Computed values

| Crystal | System | Functional | Remark | QTAIM charge of the attacked Se center [e] | net Bader charge on the departing Se [e] | Atoms-in-molecules (AIM) net charge of the molecule's sulfur [e] | AIM charge on the hydrogen atom being transferred [e] |
|---|---|---|---|---|---|---|---|
| amorphous GeSe₂ network | reaction Se-Se + H2S → Se-SH + H-Se of one molecule with one Se-Se bond, at one 2.34 Å bond picked for a low transition state, with the attacked Se bonded to 1 Se and 1 Ge, and the leaving Se to 1 Se and 1 Ge at an angle of 102° to the bond, at the transition state | r²SCAN+rVV10 | a learned potential made the glass; other bonds change too | -0.09 | -0.55 | -0.10 | 0.18 |